{"compound": "LaLuO2S", "space_group": "P3m1", "system": "+0.75% biaxial strain in the (0001) plane", "method": "DFT (PBE)", "lowest optical phonon at the zone centre (negative if imaginary) [cm⁻¹]": 45.03}
{"compound": "tetragonal BaSrTi2O6", "space_group": "P4mm, #99", "method": "DFT (PBE)", "lowest optical phonon at the zone centre (negative if imaginary) [cm⁻¹]": -99.06, "mean electronic relative permittivity": 5.902, "long-wavelength refractive index (mean over directions)": 2.429, "birefringence (extraordinary less ordinary index)": -0.173, "observed": "Ba0.5Sr0.5TiO3 (alloy, Pm-3m): electronic permittivity 5.48 (298 K, square of refractive index, film deposited at 50% OMR, refractive index squared), refractive index 2.45 (film, at 470 nm, 298 K)"}
{"compound": "hexagonal CdTe", "method": "DFT (PBE)", "lowest optical phonon at the zone centre (negative if imaginary) [cm⁻¹]": 28.40}
{"compound": "marcasite-type RuSb2", "space_group": "Pnnm, #58", "system": "ε_biax = +1% in the (001) plane", "method": "PET-OMat-S+D3(BJ) (machine-learned potential)", "lowest optical phonon at the zone centre (negative if imaginary) [cm⁻¹]": 89.93}
{"compound": "matlockite-type BiOCl", "system": "uniaxial strain ∥ [110]: +3%", "method": "MACE-MPA-0+D3(BJ) (machine-learned potential)", "lowest optical phonon at the zone centre (negative if imaginary) [cm⁻¹]": 63.39}
{"compound": "D019 Ti3Al", "system": "sheared by +2.4% between the [0001] and [1-100] axes", "method": "DFT (PBEsol)", "lowest optical phonon at the zone centre (negative if imaginary) [cm⁻¹]": 141.7}
{"compound": "InGa2NAs2", "space_group": "P3m1", "method": "SevenNet-l3i5 (machine-learned potential)", "lowest optical phonon at the zone centre (negative if imaginary) [cm⁻¹]": 32.05}
{"compound": "tetragonal Li2ScInO4", "space_group": "I-4m2, #119", "method": "r2SCAN meta-GGA", "lowest optical phonon at the zone centre (negative if imaginary) [cm⁻¹]": 133.7}